First-principles data

Within r²SCAN + Boltzmann transport with electron-phonon scattering, ScCu4In in F-43m (remark: this method missed its lab check) is found to have a phonon-limited resistivity at 295 K of 29.6 μΩ cm and an electron mean free path at 295 K, as ρλ over the phonon-limited resistivity of 39.1 nm. the gas-phase dissociative ionization e⁻ + SiH3F → SiH2F + H⁺ + 2 e⁻ was studied in ωB97M-V//ωB97X-D3(BJ) (remark: not checked against measurements), where its thermochemical threshold energy at 0 K equals 17.46 eV. Within CCSD(T)//ωB97X-D3(BJ), gaseous LuI (name: lutetium monoiodide) (remark: not checked against measurements; includes a large, rough spin-orbit shift; more diffuse functions might bind the anion more; probably a little low, as the bonds to iodine come out too short) is found to have an anion vertical detachment energy of 0.45 eV. Within LC-ωPBE-D3(BJ)/SMD//B3LYP-D4, the aqueous reaction HF + SiH(SiH3)2(OSiH3) → SiF(SiH3)2(OSiH3) + H2 (undissociated molecules at 1 mol/L in pure water, no explicit solvent) (remark: checked against only a few measurements; the continuum hydrates HF too weakly) is found to have a Gibbs energy of reaction at 25 °C of -99.3 kJ/mol. Within DFT-PBEsol, platinum-site aluminum in orthorhombic PtSi in Pnma (remark: the crystal distorts easily, so it may depend on the cell) is found to have a relaxation volume (192-site supercell) of 1.3 Å³, a distance from the defect atom to the nearest Si atom of 2.49 Å, a displacement of the Al defect atom from the center of its site of 0.15 Å and a Bader charge of the Al defect atom of 2.02 e. Within DFT (r2SCAN), host In-O bond close to the interface of an amorphous HfO2 film on amorphous In2O3 (1.1 Å into the amorphous In2O3 from interface 2, total charge 0, reaction: In-O + H2 → In-H + H-O) (remark: one path at one site in one model; an end point may not be fully relaxed; not checked against measurements) is found to have an energy of the initial state relative to the neutral site alone and H2 in the gas of 0.74 eV, an energy of the transition state relative to the neutral site alone and H2 in the gas of 1.01 eV and an energy of the final state relative to the neutral site alone and H2 in the gas of 0.34 eV. SiHF-Si bond cleavage on model Si(100) (edge of a Si10 cage, H caps, etchant: OH⁻, solvent: water) (with 3 extra explicit water molecules and 1 M etchant, via an associative route) was studied in LC-ωPBE-D3(BJ)/SMD//B3LYP-D4 (remark: this method missed its lab check; rough, as its top isn't a saddle), where its Gibbs energy barrier at 25 °C (largest rise from the reactants or any minimum reached first) equals 44.2 kJ/mol and its log10 of the Eyring rate per bond in s⁻¹ (25 °C, 1 mol/L of etchant) equals 5.1. SiH4 adsorbate on a fluorinated α-Al2O3(0001) slab, 15.3 bridging F atoms/nm² (intact molecule, surface coverage 0.73 nm^-2) was studied in RPBE-D3//r²SCAN+rVV10 (remark: not checked against measurements), where its adsorption energy (negative if bound) equals -0.19 eV. Within HSE06 on r²SCAN geometries, an O atom (bonded to 3 Ga at 1.87 to 1.98 Å) in amorphous In-Ga oxide (In:Ga = 3:1) (defect-free, quenched sample 1) (remark: such values missed their lab check; a learned potential made the glass) is found to have a quadrupole coupling C_Q of ¹⁷O of 3.92 MHz. The recoil ejection of Cl from the surface of initially bare TiN(100), then modified (N replaced by 3 Cl: 1.4 per nm²) (outermost Cl coordinated to 1 Ti of the surface, kicked straight out along the normal, lateral cell area 0.71 nm², 0 K) was studied in DFT (r2SCAN) (remark: not checked against measurements), where its frozen-atom removal energy (to take neutral Cl far away with every atom frozen) equals 4.28 eV. the gas-phase dissociation Ni(EtCp)2 → Ni(EtCp) + EtCp was studied in ωB97M-V//ωB97X-D3(BJ) (remark: not checked against measurements), where its bond dissociation energy at 0 K equals 3.46 eV. Within r²SCAN+rVV10, an unsupported (110) nanosheet comprising 8 cationic layers of orthorhombic Pca21-HfO2 (bulk P along [001], NH3 surface density of 3 per 36 Å² on each of the two faces) (remark: not checked against measurements) is found to have a mean cation Bader charge in cation layer 1 (counted from the surface, mean of both faces) of 2.62 e, a mean cation Bader charge in cation layer 2 (counted from the surface, mean of both faces) of 2.65 e, a mean cation Bader charge in cation layer 3 (counted from the surface, mean of both faces) of 2.66 e and a mean cation Bader charge in cation layer 4 (counted from the surface, mean of both faces) of 2.66 e. Within r²SCAN+rVV10, W(NtBu)2(NMe2)2 adsorbed on bare Si(100), with buckled dimers (p(2×2)) (intact molecule, surface coverage 0.42 nm^-2) (remark: the gap nearly closes, so it's sensitive to the cell and method) is found to have a vacuum level shift on adsorption of -1.18 eV and a magnitude of the adsorbate's Hirshfeld spin moment of 0.89 μB. Within ωB97M-V without VV10//ωB97X-D3(BJ), gaseous SbHCl2 (name: dichlorohydridoantimony) is found to have a dipole moment of 2.65 D. AbA/CaC/AcA/CbC/BcB-stacked 5-layer MoS2 (site letters run upward through the stack, cations lowercase and anions uppercase) was studied in DFT (LDA) (remark: not checked against measurements), where its calculated band gap equals 0.8 eV. Within DFT (r2SCAN), an O atom (bonded to 2 In, 1 Ga and 1 Zn; 3.72 Å from the defect) at an O vacancy holding two H (charge +2; as one H on metal and a hydroxyl; the missing O was bonded to 2 In, 1 Ga and 1 Zn; nearest metals Ga at 1.8 Å, In at 2.2 Å, Zn at 2.5 Å, In at 2.5 Å and In at 3.6 Å) in amorphous In-Ga-Zn oxide (In:Ga:Zn = 2:3:1) (remark: such values missed their lab check; a learned potential made the glass) is found to have a quadrupole coupling C_Q of ¹⁷O of 3.13 MHz and a field-gradient asymmetry η of 0.26. Within DD-r²SCAN, a vacancy of Ga in wurtzite GaN in P63mc (net spin 2 μB at charge -1 and 1 μB at charge -2) (remark: such barriers missed their lab check, and real ones can be far lower) is found to have a Marcus capture barrier (electron capture at charge -1) of 0.38 eV and a Marcus capture barrier (hole capture at charge -2) of 0.94 eV. Within PBEsol (partly with r²SCAN force constants) + T-matrix and Boltzmann transport, carbon-site nickel in 3C-SiC (charge-neutral) (remark: the same calculation in r2SCAN missed its lab check; may not be converged in the phonon mesh; rough, as it's largely extrapolated to long waves; from a small supercell, whose images affect the defect strongly; the force constants are rough) is found to have a lattice thermal conductivity at 300 K (1e21 defects/cm³) of 31.2 W/(m K). Within LAK, an O vacancy in a stack of amorphous SiO2 sandwiched between Ru(0001) electrodes, with an excess of 1.1 O per nm² (1.8 Å from the outermost atomic plane of the electrode at interface 2, coordinated by 2 Ru and 1 Si, 10.5×10¹³ cm⁻²) (remark: one site in one model; only its sign was checked against measurements) is found to have a shift of the electron barrier (positive if the effective work function rises) of 0.32 eV. A Ga atom (bonded to 4 O; 3.72 Å from the defect) at an O vacancy holding two H (charge 0; as two H on metals; the missing O was bonded to 2 In, 1 Ga and 1 Zn; nearest metals Ga at 1.8 Å, In at 2.2 Å, In at 2.3 Å, Zn at 2.3 Å and In at 3.6 Å) in a-InGaZnO4 obtained at a quenching rate of 270 K ps⁻¹ was studied in LAK on r²SCAN geometries (remark: such values missed their lab check; a learned potential made the glass), where its quadrupole coupling C_Q of ⁷¹Ga equals 11.8 MHz. the Al adatom on Al/Mo-terminated A15 Mo3Al(100) (unreconstructed surface, lowest-energy termination) was studied in PBEsol + transition-state theory with r²SCAN vibrations (remark: the same calculation in r2SCAN missed its lab check on pure metals' adatoms; this ideal face wouldn't be stable in equilibrium), where its log10 of the defect's own diffusion coefficient in cm²/s at 300 °C (along the faster of two perpendicular surface axes) equals -12.0. an In atom adsorbed on free-standing graphene containing a divacancy with 4 O-for-C substitutions around its edge was studied in r²SCAN+rVV10 (remark: not checked against measurements), where its barrier to pass through the sheet from where it lands equals 2.83 eV. gaseous LaCl3(PH3) (name: trichloro(phosphine)lanthanum) was studied in ωB97M-V without VV10//ωB97X-D3(BJ), where its dipole moment equals 1.40 D. Ga substituting for Al at the 180° domain wall on (10-10) in wurtzite AlN (inversion domain boundary of zigzag IDB* type, charge state 0, wall area per defect 185 Å²) was studied in PBEsol on r²SCAN+rVV10 geometries (remark: not checked against measurements), where its binding energy to the wall (positive if they attract) equals 0.001 eV and its size of its energy difference between the two domains equals 0.000 eV.